Simulation summary

monoclinic MoTe2(001) on Rb2HgO2(001); r²SCAN+rVV10 (remark: this method failed a lab check: work of separation); work of separation W_sep: 0.26 J/m^2
CuAl2(110) on YPt2(111); r²SCAN+rVV10; work of separation W_sep: 3.39 J/m^2; minimum atom–atom distance between film and substrate: 2.43 Å; Φ(film) − Φ(substrate): -0.46 eV